DFT results

Crystal  Symmetry  System  Method  Result
orthorhombic ordered Al0.5Ga0.5  Amm2, #38  -  GGA-PBEsol  volume 18 Å³/atom
HfPtSSe3  Pm  -  QSGW  computed smallest direct gap 1.473 eV
SrCu2GeO4  P3221  -  r²SCAN  median energy of the optical transitions 6.663 eV
tetragonal Ni2TaZn  P4/mmm, #123  -  mBEEF  density of states within about 0.2 eV of the Fermi level 0.575 states/eV per atom
Fe3Co2Pt  P-3m1  -  GGA-PBEsol  density of states within about 0.2 eV of the Fermi level 1.055 states/eV per atom; spin polarisation near the Fermi level -73.55 %; largest spin moment on one atom 2.725 μB
rhombohedral ordered Mg0.5Zn0.5S  R3m, #160  -  r²SCAN  energy of formation -1.3 eV/atom
orthorhombic SnCu2Te3  Imm2, #44  biaxially strained by +1.5% in the (010) plane, cell otherwise fixed  r²SCAN  mean distance to the nearest neighbour 2.635 Å; shortest distance from Cu to its first shell of neighbours 2.598 Å; longest distance from Cu to its first shell of neighbours 2.613 Å
tetragonal AlAuHf2  I4/mmm, #139  -  MACE-MPA-0 (machine-learned potential)  energy of formation -0.4 eV/atom
CaMgPt4  F-43m  on the lattice of CaMgNi4  GGA-PBEsol  mean distance to the nearest neighbour 2.579 Å; mean distance from the Pt site to its 6 nearest neighbours 2.442 Å
rhombohedral GaZnPd2Y4  R-3m, #166  -  PET-OMat-S (machine-learned potential)  volume 22 Å³/atom
KrF2  Fm-3m  -  rVV10  volume 19 Å³/atom
rhombohedral PtRaCl6  R-3m, #166  biaxially strained by +1.5% in the (0001) plane, cell otherwise fixed  HSE  computed smallest direct gap 3.090 eV; median energy of the optical transitions 8.927 eV; energy relative to the unstrained cell 0.410 meV/atom; mean in-plane stress, positive in tension 0.322 GPa